Calculated properties

With DD-r²SCANH, we obtain for sodium copper selenide (NaCuSe) in Cmme, No. 67 (biaxially strained by +1% in the (001) plane) an optical absorption threshold at 10 per micron of 4.517 eV, a reflectivity at 589 nm of 14.09 %, a n at 589 nm of 2.202, an extinction coefficient at 589 nm of 0.000, a n at 193 nm of 1.986 and an extinction coefficient at 193 nm of 1.678. With BEEF-vdW, we obtain for cadmium zinc sulfide (Cd4ZnS5) in I-4m2, No. 119 (biaxially strained by -2.4% in the (001) plane) an optical absorption threshold at 10 per micron of 2.718 eV, a reflectivity at 589 nm of 20.47 %, a n at 589 nm of 2.619, a n at 193 nm of 2.017 and an extinction coefficient at 193 nm of 1.608. Calculations on N in C222_1, No. 20 (under 0.5 GPa) with rev-vdW-DF2 yield an optical absorption threshold at 10 per micron of 7.897 eV, a reflectivity at 589 nm of 3.606 %, a n at 589 nm of 1.469, an extinction coefficient at 589 nm of 0.000, a n at 193 nm of 1.675 and an extinction coefficient at 193 nm of 0.000. When N2 (solid) at ambient pressure is measured, the refractive index is 1.22 (4 K). Calculations on Li4CdN2 in C2/m (+2.4% biaxial strain in the (0001) plane) with r²SCAN+D4 yield an optical absorption threshold at 10 per micron of 2.282 eV, a reflectivity at 589 nm of 27.64 %, a n at 589 nm of 3.201, a n at 193 nm of 1.435 and an extinction coefficient at 193 nm of 1.111. With HSE06, we obtain for As2 Ca3 Cd1 N2 Zn2 in Pm, No. 6 an optical absorption threshold at 10 per micron of 2.367 eV, a reflectivity at 589 nm of 29.44 %, a n at 589 nm of 3.356, an extinction coefficient at 589 nm of 0.226, a n at 193 nm of 1.533 and an extinction coefficient at 193 nm of 1.812. With B1WC, we obtain for cadmium zinc sulfide (Cd3ZnS4) in R-3m, No. 166 (under 12 GPa) an optical absorption threshold at 10 per micron of 3.822 eV, a reflectivity at 589 nm of 23.73 %, a n at 589 nm of 2.899, an extinction coefficient at 589 nm of 0.008, a n at 193 nm of 2.007 and an extinction coefficient at 193 nm of 2.590. With RS-DDH, we obtain for Al1 C4 Cs2 Ga1 O12 in P-1, No. 2 an optical absorption threshold at 10 per micron of 8.925 eV, a reflectivity at 589 nm of 4.675 %, a n at 589 nm of 1.552, an extinction coefficient at 589 nm of 0.000, a n at 193 nm of 1.656 and an extinction coefficient at 193 nm of 0.000. Calculations on gold chloride (AuCl3) in P2_1/c, No. 14 (biaxially strained by +2.25% in the (001) plane) with GW (G0W0@r²SCAN) yield an optical absorption threshold at 10 per micron of 3.566 eV, a reflectivity at 589 nm of 13.26 %, a n at 589 nm of 2.145, an extinction coefficient at 589 nm of 0.000, a n at 193 nm of 1.507 and an extinction coefficient at 193 nm of 1.301. With PBEsol, we obtain for Ge2 Si1 Sn1 Te8 in P-4, No. 81 an optical absorption threshold at 10 per micron of 1.115 eV, a reflectivity at 589 nm of 38.28 %, a n at 589 nm of 3.469, an extinction coefficient at 589 nm of 1.585, a n at 193 nm of 1.453 and an extinction coefficient at 193 nm of 1.944. Calculations on O6 S1 Sb2 in Ccce, No. 68 with PBEsol yield an optical absorption threshold at 10 per micron of 3.061 eV, a reflectivity at 589 nm of 21.01 %, a n at 589 nm of 2.693, an extinction coefficient at 589 nm of 0.006, a n at 193 nm of 1.931 and an extinction coefficient at 193 nm of 1.736. Calculations on O2 Se1 in Pmc2_1, No. 26 (biaxially strained by -1% in the (010) plane) with DSH yield an optical absorption threshold at 10 per micron of 6.917 eV, a reflectivity at 589 nm of 9.984 %, a n at 589 nm of 1.924, an extinction coefficient at 589 nm of 0.000, a n at 193 nm of 2.489 and an extinction coefficient at 193 nm of 0.000. Measurements on unstrained O2 Se1 (P42/mbc) find a refractive index of 1.76 (at 589 nm). With mBJ, we obtain for wurtzite-derived beta-CuGaO2 (uniaxial strain ε = -2.4% along [001]) an optical absorption threshold at 10 per micron of 2.641 eV, a reflectivity at 589 nm of 13.23 %, a n at 589 nm of 2.079, an extinction coefficient at 589 nm of 0.323, a n at 193 nm of 1.798 and an extinction coefficient at 193 nm of 0.488. With HSE12, we obtain for O3 Pd1 Te1 in P2_1/m, No. 11 (biaxially strained by +2% in the (001) plane) an optical absorption threshold at 10 per micron of 3.885 eV, a reflectivity at 589 nm of 14.89 %, a n at 589 nm of 2.257, an extinction coefficient at 589 nm of 0.000, a n at 193 nm of 2.602 and an extinction coefficient at 193 nm of 1.516. Calculations on O8 Si2 Sn1 Zr1 in I-4, No. 82 (biaxially strained by -3% in the (001) plane) with PBEsol yield an optical absorption threshold at 10 per micron of 4.156 eV, a reflectivity at 589 nm of 13.70 %, a n at 589 nm of 2.175, an extinction coefficient at 589 nm of 0.000, a n at 193 nm of 2.381 and an extinction coefficient at 193 nm of 0.566. Calculations on tetragonal SrSnO3 in I4/mcm with mBJ yield an optical absorption threshold at 10 per micron of 5.186 eV, a reflectivity at 589 nm of 8.769 %, a n at 589 nm of 1.841, an extinction coefficient at 589 nm of 0.000, a n at 193 nm of 2.059 and an extinction coefficient at 193 nm of 0.215. Calculations on tin lead oxide (Sn3PbO8) in Pm, No. 6 (biaxially strained by +2% in the (001) plane) with revTPSS yield an optical absorption threshold at 10 per micron of 2.121 eV, a reflectivity at 589 nm of 20.43 %, a n at 589 nm of 2.552, an extinction coefficient at 589 nm of 0.460, a n at 193 nm of 2.095 and an extinction coefficient at 193 nm of 0.528. Calculations on Sr4TaNbN2O6 in Amm2 with r2SCAN yield an optical absorption threshold at 10 per micron of 3.421 eV, a reflectivity at 589 nm of 16.12 %, a n at 589 nm of 2.336, an extinction coefficient at 589 nm of 0.098, a n at 193 nm of 1.954 and an extinction coefficient at 193 nm of 0.832. Calculations on lanthanum aluminum indium oxide (La2AlInO6) in R-3, No. 148 (keeping the La2ScAlO6 lattice) with TASK yield an optical absorption threshold at 10 per micron of 6.061 eV, a reflectivity at 589 nm of 10.72 %, a n at 589 nm of 1.974, an extinction coefficient at 589 nm of 0.000, a n at 193 nm of 2.619 and an extinction coefficient at 193 nm of 0.508. With r2SCAN, we obtain for tin titanium chloride (SnTiCl6) in Fm-3m, No. 225 an optical absorption threshold at 10 per micron of 2.550 eV, a reflectivity at 589 nm of 20.49 %, a n at 589 nm of 2.652, an extinction coefficient at 589 nm of 0.068, a n at 193 nm of 1.108 and an extinction coefficient at 193 nm of 0.827. Calculations on yttrium indium tantalum oxide (YInTa2O8) in P2, No. 3 (keeping the LaYTa2O8 lattice) with HSE06 yield an optical absorption threshold at 10 per micron of 5.205 eV, a reflectivity at 589 nm of 12.41 %, a n at 589 nm of 2.088, an extinction coefficient at 589 nm of 0.000, a n at 193 nm of 2.914 and an extinction coefficient at 193 nm of 0.918. With HSE06, we obtain for lutetium molybdenum nitride (LuMoN3) in Ama2, No. 40 an optical absorption threshold at 10 per micron of 2.760 eV, a reflectivity at 589 nm of 25.84 %, a n at 589 nm of 3.068, an extinction coefficient at 589 nm of 0.000, a n at 193 nm of 2.560 and an extinction coefficient at 193 nm of 1.747. With PBEsol, we obtain for Al2 S5 Se1 Zn3 in R3, No. 146 (biaxially strained by +2% in the (0001) plane) an optical absorption threshold at 10 per micron of 3.401 eV, a reflectivity at 589 nm of 21.34 %, a n at 589 nm of 2.717, an extinction coefficient at 589 nm of 0.003, a n at 193 nm of 2.441 and an extinction coefficient at 193 nm of 1.993. Calculations on As1 Co1 S1 in Pmn2_1, No. 31 with r2SCAN yield an optical absorption threshold at 10 per micron of 1.430 eV, a reflectivity at 589 nm of 47.44 %, a n at 589 nm of 4.868, an extinction coefficient at 589 nm of 1.617, a n at 193 nm of 1.320 and an extinction coefficient at 193 nm of 2.091. Calculations on SbNO2F6 in Cmmm (at 4 GPa) with r²SCAN+D3(BJ) yield an optical absorption threshold at 10 per micron of 4.967 eV, a reflectivity at 589 nm of 5.563 %, a n at 589 nm of 1.617, an extinction coefficient at 589 nm of 0.000, a n at 193 nm of 1.760 and an extinction coefficient at 193 nm of 0.144.